PBEsol on rescaled r2SCAN geometries gives interstitial C paired with Si substituting for Mo in molybdenum (Im-3m, #229) (periodic simulation cell of 108 sites) (remark: not checked against measurements; the interaction reaches far, so further shells and periodic images may matter; only an order of magnitude, with no vibrational entropy) a log10 of the equilibrium association constant K = [XY]/([X][Y]) in dilute solution at 100 °C (pair and free-solute concentrations per host atom) of 8.9 and a log10 of the equilibrium association constant K = [XY]/([X][Y]) in dilute solution at 400 °C (pair and free-solute concentrations per host atom) of 5.1.
HSE06 on r2SCAN geometries predicts that an O atom (bonded to 1 In, 1 Ga and 1 Zn; 3.56 Å from the defect) at an O vacancy with one H 3.1 Å away (charge -1; as H on metal; the missing O was bonded to 2 Ga and 1 Zn; the metals nearest to the vacant site are In at 1.8 Å, Zn at 2.1 Å, Ga at 2.7 Å, In at 3.0 Å and Ga at 3.1 Å) in amorphous In-Ga-Zn-O (In:Ga:Zn = 1:1:2) (remark: such values missed their lab check; a learned potential made the glass; it may ionize in a larger cell; metals trap two of the electrons, and in HSE06 such forms are almost never as stable as charge +1) has a C_Q(¹⁷O) of 4.93 MHz.
r2SCAN ΔSCF on r2SCAN+rVV10 geometries predicts that a surface O atom (bonded to 2 La, and to Zr of the adsorbate; 0.1 Å below the adsorbate-free surface's top heavy atom) beside the adsorbed product of the step O-H* + O-Zr(C5H5)(NMe2)2* → (O)2Zr(C5H5)(NMe2)* + HNMe2 (earlier: ZrCp(NMe2)3 binds at O-H and loses NMe2 as HNMe2) on hydroxyl-covered hexagonal La<sub>2</sub>O<sub>3</sub>(0001) bearing 10.0 OH groups per square nanometer (at a coverage of 0.83/nm²) (remark: its lab check passed, but had no case like this; one of several forms of this termination; the surface is metastable, as it has a lower form; the substrate's O line converged slowly; the product may have lower forms; a little less sure, as it converged slowly) has an O 1s chemical shift referenced to the substrate's own O 1s line of 0.36 eV and a final-state contribution to the O 1s core-level shift relative to the substrate peak of 0.20 eV.
PBEsol on HSE06 geometries gives a Ga–Si defect pair (GaGe–SiGe) in rutile germania (charge +1, spin 1, about Cs symmetry, nucleus: O with 2 Ge at 1.98 to 2.01 Å and 1 Ga at 2.10 Å, with the most spin) (remark: not a gapped ground state in this method) a ¹⁷O A<sub>iso</sub> of -9.16 MHz, a uniaxial hyperfine constant b of the oxygen-17 nucleus (A∥ = a + 2b) of -33.1 MHz, a ¹⁷O NQCC of -2.28 MHz and a net spin within the atom's Voronoi cell of 0.447 electrons.
r2SCAN on HSE06 geometries predicts that an O–Si defect pair (ON–SiN) in β-silicon nitride (charge -1, spin 1/2, on the N site with 3 Si at a mean 1.74 Å and the N site with 3 Si at a mean 1.74 Å, about C1 symmetry, nucleus: Si with 3 N at 1.75 to 1.78 Å, with the most spin) (remark: the isotropic part lacks core polarization) has a ²⁹Si a<sub>iso</sub> of -1085 MHz and an anisotropic part b of the silicon-29 hyperfine interaction (where A∥ = a + 2b) of -48.7 MHz.
optB86b-vdW predicts that a bilayer of ZrSSe (S-Zr-Se from the bottom) on HfSe2 sliding from AbC AbC to AbC BcA stacking (sites lettered from the bottom, anions in capitals, strained to a common lattice) (remark: not checked against measurements) has a lattice parameter of 3.718 Å, a change in the vacuum-to-vacuum electric potential difference, top minus bottom of -40.9 mV and a switchable 2D sheet polarization (half the size of the change in dipole per area normal to the plane) of 0.181 pC/m.
PBEsol on HSE06 geometries gives a Ti–Zr defect pair (TiHf–ZrHf) in hafnia (Pca2<sub>1</sub>, #29) (charge -2, spin 1, about C1 symmetry, nucleus: Zr with 7 O at 2.03 to 2.35 Å, part of the defect, 3.67 Å from the atom with the most spin) (remark: not checked against measurements; the electron may be partly the host's own) a quadrupole interaction constant eQV_zz/h for zirconium-91 of 18.7 MHz.
binary-encounter-Bethe (BEB) theory on G0W0 levels//ωB97X-D3(BJ) predicts that gaseous AlCl(OMe) (name: chloro(methoxo)aluminium) (remark: this method missed its lab check) has a σ<sub>max</sub> (total electron-impact ionization) of 11.2 Å².
DD-PBE0 on HSE06 geometries gives Si-site P complexed with Si-site vanadium in 4H-silicon carbide (P6<sub>3</sub>mc, #186) (4H polytype, charge 0, spin 1, on the quasi-cubic site of Si and the quasi-cubic site of Si, about C1 symmetry, nucleus: Si with 4 C at 1.84 to 1.90 Å, 3.09 Å from the atom with the most spin) (remark: the isotropic part lacks core polarization) a ²⁹Si a<sub>iso</sub> of -19.5 MHz and an anisotropic part b of the silicon-29 hyperfine interaction (where A∥ = a + 2b) of -0.86 MHz.
r2SCAN+rVV10 predicts that the reaction Si-O + HCl → Si-Cl + H-O of one molecule with one Si-O bond in borosilicate glass with an atomic ratio B:Si = 4:15 (modeled as Si<sub>30</sub>B<sub>8</sub>O<sub>72</sub>) (breaking one 1.63 Å bond picked to give a low-energy product, where the target Si has 4 bonds to O and the outgoing O has 1 to B and 1 to Si, meeting at 137°) (remark: the glass is a bond-switching model; rough, as the saddle's unstable mode wasn't resolved) has a ΔZPE‡ relative to the separated gas molecule and glass host of 0.03 eV.
harmonic transition-state theory on rev-vdW-DF2 gives bond scission in adsorbed SiCl<sub>3</sub>F yielding SiCl<sub>2</sub>F* + Cl* on the Ni/Si termination of NiSi(010) (Miller indices for b < a < c) (remark: this method missed its lab check on barriers) a log₁₀ of the forward rate constant k<sub>f</sub> (s⁻¹) at 200 °C of 5.8, a log₁₀ of the forward rate constant k<sub>f</sub> (s⁻¹) at 300 °C of 6.9, a log₁₀ of the forward rate constant k<sub>f</sub> (s⁻¹) at 400 °C of 7.7, a base-10 logarithm of the per-site reverse rate constant in s⁻¹ at 300 °C and unit coverages of -3.0 and a common logarithm of the reaction probability per molecule striking the surface from the gas at 300 °C of -6.3.
DFT (LDA) gives a 4-layer GaSe stack with AbbA BccB AbbA BaaB stacking (sites labeled bottom to top, uppercase for anions and lowercase for cations) (remark: not checked against measurements) a difference in mean electrostatic potential at the atomic sites (layer 2 minus layer 1, counted from the bottom) of -23.1 mV, a difference in mean electrostatic potential at the atomic sites (layer 3 minus layer 2, counted from the bottom) of 32.9 mV and a difference in mean electrostatic potential at the atomic sites (layer 4 minus layer 3, counted from the bottom) of -11.2 mV.
r2SCAN+rVV10 predicts that a gain peak (mostly the antisymmetric B-H stretch of BH2 bonded to two Ge) in the infrared difference spectrum (after less before, reacting groups only, field normal to the surface, 20 cm-1 line width) of the step B2H6(g) → BH3* + BH3(g) (at two bonded surface atoms (bare Ge and bare Ge)) on Si(110) with adsorbed H covering the rest of the surface (1.3 nm² supercell) (remark: not checked against measurements; the product may have lower forms) has an IR intensity gain per cell, expressed as a single line of equal peak height of 1.4 km/mol.
rev-vdW-DF2 gives the breakup of surface-bound SiBrI into an adsorbed SiI fragment and one bromine adatom on the scandium/silicon-terminated (010) face of ScSi (c the shortest axis, b the longest) (remark: not checked against measurements) a ΔE of reaction with adsorbates at infinite separation of -1.68 eV.
DFT (r2SCAN) predicts that Mo self-diffusion along the coincidence interface of Mo(110) with Ti(0001) (15:14 lattice match, 0.4° rotation, strains of 1.4% and -0.6% in Ti) (remark: this method missed its lab check; an idealized interface; metastable, as the host can rebuild around the defect) has an E<sub>f</sub>(V_Mo) of 2.75 eV.
rev-vdW-DF2 gives the band of the antisymmetric Ru-B stretch of B bonded to three Ru (the lower in wavenumber of 2 such; one mode per cell) at the reacting site after the step BH3 → BH2* + H* on bare (0001)-oriented Ru (1.0 nm² supercell) (remark: the product may have lower forms) an avg. bond length (stretching bonds) of 2.102 Å.
HSE06 ΔSCF on r2SCAN+rVV10 geometries predicts that a C atom (in a molecule with no bond to the surface; bonded to 3 H and C; one of 6 alike) of intact adsorbed SiH2(NHtBu)2 on a-SiO<sub>2</sub> functionalized with OH at 4.1 groups/nm² (at a coverage of 0.69/nm²) (remark: not checked against measurements; one small patch, and a learned potential made the glass; the surface is metastable, as it has a lower form) has a core-level C 1s binding-energy shift (relative to C bonded to 3 H and C in gaseous SiH2(NHtBu)2) of -0.28 eV.
DD-PBE0 on HSE06 geometries gives a Ti–Zn defect pair (TiIn–ZnIn) in bixbyite indium(III) oxide (charge +1, spin 1/2, on the In site with 6 O at a mean 2.19 Å and the In site with 6 O at a mean 2.19 Å, about C1 symmetry, nucleus: Ti with 6 O at 1.88 to 2.16 Å, part of the defect, 5.7 Å from the atom with the most spin) (remark: a lower, rearranged state exists) a net spin within the atom's Voronoi cell of 0.000 electrons.
DFT (r2SCAN) gives an O atom (bonded to 4 Zn; 3.55 Å from the defect) at an O vacancy holding one H (charge +1; as H on metal; the missing O was bonded to 1 In and 3 Zn; nearest metals Zn at 2.0 Å, Zn at 2.2 Å, In at 2.6 Å, Zn at 2.7 Å and Zn at 3.2 Å) in a-In-Zn-O (cation ratio In:Zn = 1:5) (remark: such values missed their lab check; a learned potential made the glass; the sign means little, as η is near 1) a C_Q(¹⁷O) of -1.52 MHz and an electric field gradient asymmetry parameter of 0.90.
r2SCAN ΔSCF gives an O atom (neighbours Zn at 1.93 Å (which has 4 O), Zn at 2.00 Å (3 O), In at 2.15 Å (5 O), Zn at 2.45 Å (6 O); 2.92 Å from the defect) at interstitial H (charge -1; as H on metal; nearest metals Zn at 1.6 Å, Zn at 1.8 Å, Zn at 2.5 Å, In at 2.9 Å and Zn at 3.3 Å) in amorphous In-Zn oxide (In:Zn = 1:2) (remark: not checked against measurements; a learned potential made the glass; usually not the lowest form at this charge; without the cell's charged background, about 0.2 eV higher per unit of positive charge) an O 1s binding energy relative to the average for oxygen in the defect-free film of -0.25 eV.
RPBE//rev-vdW-DF2 predicts that the reaction MoCl4* + SiH3* → MoCl3* + SiH3Cl* on Mo/Si-terminated tetragonal MoSi2(110) has an E<sub>act</sub> vs. separately adsorbed reactants of 0.81 eV.
DFT (r2SCAN) predicts that a Ga atom (bonded to 4 O; to 5 O without the defect; 2.82 Å from the defect) at interstitial H (charge -1; as H on metal; nearest metals Ga at 1.6 Å, In at 2.1 Å, Ga at 2.8 Å, Ga at 2.8 Å and Ga at 2.8 Å) in a-In-Ga-O (cation ratio In:Ga = 1:2) (remark: not checked against measurements; a learned potential made the glass; usually not the lowest form at this charge; without the cell's charged background, about 0.2 eV higher per unit of positive charge; with the core hole its sign may differ) has an initial-state Ga 1s binding energy relative to the average for gallium in the defect-free film of 0.03 eV and a defect-induced initial-state shift in the Ga 1s binding energy of the same atom of -0.10 eV.
PBEsol ΔSCF on r2SCAN+rVV10 geometries gives an O atom (in CH3O3S; bonded to S, and to Cu of the surface) of reacted MeSO3H (split into CH3O3S (on Cu) and H (on O)) on bare, unpassivated (111) Cu<sub>2</sub>O (at a coverage of 0.81/nm²) (remark: not checked against measurements; another termination may be more stable; the surface is metastable, as it has a lower form; includes a rearrangement of the slab; other products may be lower) a shift in oxygen 1s binding energy from that of oxygen bonded to sulfur in methanesulfonic acid vapor of -1.37 eV.
transition-state theory on HSE06//r2SCAN+rVV10 with r2SCAN+rVV10's prefactor gives a single Au adatom on bare InAs(110) (remark: the same calculation in r2SCAN+rVV10 missed its lab check on barriers; the adatom is metastable, as it's lower once it enters or rearranges the surface; the program warned about an electronic state) a k<sub>hop</sub> per path along the easiest direction (T = 25 °C) of 5.5e+09 s⁻¹, a k<sub>hop</sub> per path along the easiest direction (T = 100 °C) of 1.6e+10 s⁻¹ and a k<sub>hop</sub> per path along the easiest direction (T = 250 °C) of 5.5e+10 s⁻¹.
ωB97M-V/SMD//B3LYP-D4 gives the second transition state in the aqueous cleavage of the Ge-O bond of Ge(OH)3-OSiH3 (a cluster model of SiGe's oxide) by H3PO4 (6 further explicit waters, etchant at 1 mol/L, associative path; at this point: H transfer) a Wiberg bond order (WBO) of the germanium–oxygen bond to the leaving group of 0.43, a q<sub>IAO</sub>(central Ge) of 1.74 e and an IAO charge on the leaving O of -0.88 e.
r2SCAN+rVV10 gives cubic rocksalt (B1) AlN with strontium and zirconium substituting 4.17% and 4.17% of the cations, respectively (zero pressure, one Al<sub>44</sub>Sr<sub>2</sub>Zr<sub>2</sub>N<sub>48</sub> SQS) an average effective coordination number of N of 5.7 and an average first-shell bond length of N of 2.045 Å.
DFT (r2SCAN) predicts that Si-site La (LaSi) in rhodium silicide (Pnma, #62) has a Bader charge on La of 1.31 e, a La site moment, m(La) of 0 μB, an Ω<sub>rel</sub> of 20.1 Å^3, a nearest La–Rh separation of 2.56 Å and a nearest La–Si separation of 3.01 Å.
r2SCAN molecular dynamics gives one impact of a neutral 5 eV O atom on monolayer hexagonal BN (h-BN), freestanding (incident along the normal, aimed at a point 0.1 Å from the highest B atom, on a line that passes 0.10 Å from B at the top and 1.38 Å from N at the top, slab at 0 K) (remark: not checked against measurements; the total energy wasn't well conserved; one trajectory, not a mean) a kinetic energy E<sub>k</sub> of O after scattering from the surface of 0.68 eV and an energy ratio E<sub>1</sub>/E<sub>0</sub> of the scattered O projectile of 13.6 %.
rev-vdW-DF2 predicts that the band of the umbrella of CH3 bonded to Ga (mixed with the umbrella of CH3 bonded to two Zn; one mode per cell) at the reacting site after the step AlMe2* → AlMe* + Me* (earlier: AlMe3 monomer dissociates at its bond to Me) on clean a-InGaZnO<sub>4</sub> (1.2 nm² supercell) (remark: not checked against measurements; one small patch, and a learned potential made the glass; the product may have lower forms) has an IR intensity per cell with the field normal to the surface of 2.9 km/mol.
LAK on r2SCAN geometries gives an In atom (bonded to 5 O; 2.31 Å from the defect) at an O vacancy (charge +2; the missing O was bonded to 2 In and 1 Ga; nearest metals In at 2.3 Å, Ga at 2.7 Å, In at 2.8 Å, Ga at 3.1 Å and Ga at 3.3 Å) in amorphous In-Ga-Zn-O (In:Ga:Zn = 1:4:1) (remark: such values missed their lab check, which had only other elements; a learned potential made the glass) a QCC C_Q for In-115 of -244 MHz.
LAK on r2SCAN geometries gives a Ga atom (bonded to 4 O; 2.68 Å from the defect) at interstitial H (charge -1; as H on metal; nearest metals In at 1.8 Å, In at 2.1 Å, Ga at 2.7 Å, Ga at 2.8 Å and In at 3.2 Å) in amorphous In-Ga-Zn-O (In:Ga:Zn = 2:3:1) (remark: such values missed their lab check; a learned potential made the glass; the structure isn't a minimum in HSE06; usually not the lowest form at this charge; includes a lasting rearrangement of the glass) a NQCC C_Q for Ga-71 of -12.0 MHz.
DD-PBE0 on HSE06 geometries gives a Cl–Ga defect pair (ClO–GaZr) in monoclinic zirconium dioxide (P2<sub>1</sub>/c, #14) (charge +1, spin 1/2, on the O site with 3 Zr at a mean 2.09 Å, about C1 symmetry, nucleus: Zr with 7 O at 2.05 to 2.30 Å, 2.05 Å from the atom with the most spin) (remark: this charge is never the stable one) a quadrupole interaction constant eQV_zz/h for zirconium-91 of 43.7 MHz and a net spin within the atom's Voronoi cell of -0.019 electrons.